DFT results

1. Te_Se–V_Se complex with the vacancy across the layer in free-standing monolayer 2H-WSe$_2$: dielectric-dependent range-separated hybrid r2SCAN (remark: such values missed their lab check) acceptor ionization energy (0/1−) 1.96 eV, charge-state transition level (0/1−) under the CBM 0.62 eV, absolute (0/-1) transition level (vacuum level = 0) -3.81 eV
2. free-standing 2H-WTe$_2$ monolayer with an W interstitial inside the layer: hybrid DFT (HSE06) (remark: a charge is only barely stable; such values missed their lab check) acceptor ionization energy (0/1−) 1.38 eV, charge-state transition level (0/1−) under the CBM 0.15 eV, absolute (0/-1) transition level (vacuum level = 0) -3.62 eV
3. ordered Hf$_{0.5}$Zr$_{0.5}$O$_2$ (Pc), O-site C neighboring Zr-site Y, atomically ordered alloy, global-minimum geometry for each charge state q: DD-r2SCAN (remark: its two charges lie on unlike sites or axes; not checked against measurements) charge-state transition level (1+/1−) referenced to the VBM 3.65 eV, d(E$_T$ − E$_V$)/dp, +1/-1 level 2 meV/GPa, d[E$_C$ − ε(+1/-1)]/dP 11 meV/GPa
4. an extra Au atom in amorphous La2O3, mean over cells' lowest sites: HSE06 on r2SCAN geometries (remark: not checked against measurements; a learned potential made the glass; a charge between them is left out, as it didn't stay on the guest) charge-state transition level (3+/1+) referenced to the VBM 1.20 eV
5. extra Sn atom in phosphosilicate glass with one P to eight Si, cell average, taking the minimum-energy configuration from each cell: r2SCAN+rVV10 on r2SCAN geometries (remark: not checked against measurements; the glass is a bond-switching model; charge or spin leaves the guest in some cells; inside a band) charge-state transition level (3+/2+) referenced to the VBM -1.23 eV
6. Zn_SnV_S defect pair in a free-standing 1T-SnS$_2$ monolayer: r2SCAN+rVV10 with spin–orbit coupling (remark: the same atoms are lower as another defect; an unsure charge correction; such values missed their lab check) charge-state transition level (2+/0) referenced to the VBM 0.18 eV, charge-state transition level (2+/0) under the CBM 1.78 eV, absolute (+2/0) transition level (vacuum level = 0) -6.93 eV
7. alpha-Al2O3 (R-3c), Mg on Al's site next to interstitial H, net spin 1 μB at charge -1 and 0 μB at charge -2, in a metastable form at charge -1: hybrid DFT (HSE06) (remark: one charge is never the lowest (negative U); the pair isn't bound at some charges) charge-state transition level (1−/2−) referenced to the VBM 5.26 eV, charge-state transition level (1−/2−) under the CBM 2.85 eV
8. c-elemental silicon, substitutional In atom neighboring the Cr interstitial, μ$_{tot}$(q = +1) = 4 μB, μ$_{tot}$(q = 0) = 5 μB: DD-r2SCAN charge-state transition level (1+/0) referenced to the VBM 0.33 eV, donor ionization energy (1+/0) 0.82 eV
9. arsenic adatom on a free-standing trigonal-prismatic (2H) WS$_2$ monolayer: rev-vdW-DF2 (remark: such values missed their lab check) charge-state transition level (1+/0) referenced to the VBM 0.24 eV, donor ionization energy (1+/0) 1.63 eV, absolute (+1/0) transition level (vacuum level = 0) -5.69 eV, acceptor ionization energy (0/1−) 1.64 eV, charge-state transition level (0/1−) under the CBM 0.22 eV, absolute (0/-1) transition level (vacuum level = 0) -4.29 eV
10. monoclinic zirconium(IV) oxide, C interstitial, net spin moment: 1 μB for charge -1, 0 μB for charge -2, metastable defect configuration for charge -1: hybrid DFT (HSE06) (remark: one charge is never the lowest (negative U)) charge-state transition level (1−/2−) referenced to the VBM 3.21 eV, charge-state transition level (1−/2−) under the CBM 2.08 eV
11. monoclinic indium gallium zinc oxide (InGaZnO$_4$) (P2/m), Ga-site Al neighboring Zn-site Li, ordered cation arrangement, net magnetization 1 μB (q = 0), 0 μB (q = -1): DFT (r2SCAN) (remark: the pair isn't bound at some charges; depends on the cell's size; this method missed its lab check) acceptor ionization energy (0/1−) 0.09 eV, charge-state transition level (0/1−) under the CBM 1.70 eV
12. zircon-type ZrSiO$_4$, Si-site K: hybrid DFT (HSE06) (remark: a charge may not be stable; the host's gap may be too narrow) charge-state transition level (1+/0) referenced to the VBM 2.22 eV, donor ionization energy (1+/0) 4.24 eV, acceptor ionization energy (0/1−) 2.28 eV, charge-state transition level (0/1−) under the CBM 4.18 eV
13. α-gallium mononitride, Ga-site Li neighboring Ga-site Zn, net spin moment: 1 μB for charge 0, 2 μB for charge -1, metastable defect configuration for charge 0: HISS (remark: may be a broken-symmetry spin state; this method missed its lab check) acceptor ionization energy (0/1−) 0.76 eV, charge-state transition level (0/1−) under the CBM 3.30 eV
14. substitutional CH on the Se site in freestanding single-layer 1T-ZrSe$_2$: rev-vdW-DF2 (remark: such values missed their lab check) charge-state transition level (1+/1−) referenced to the VBM -0.19 eV, charge-state transition level (1+/1−) under the CBM 0.64 eV, absolute (+1/-1) transition level (vacuum level = 0) -5.95 eV
15. Al2SbAs (P-4m2), Sn on As's site, an ordered alloy: DD-RSH-CAM (remark: spin-orbit coupling matters here, and is left out; this method missed its lab check) acceptor ionization energy (0/1−) 0.39 eV, charge-state transition level (0/1−) under the CBM 1.03 eV
16. alpha-quartz GeO2 (P3121), Ag on Ge's site: r2SCAN with HSE06 band edges (remark: less sure for a partly filled d or f shell; an unsure finite-size correction; the host's gap may be too narrow) charge-state transition level (2−/3−) referenced to the VBM 4.89 eV, charge-state transition level (2−/3−) under the CBM 0.60 eV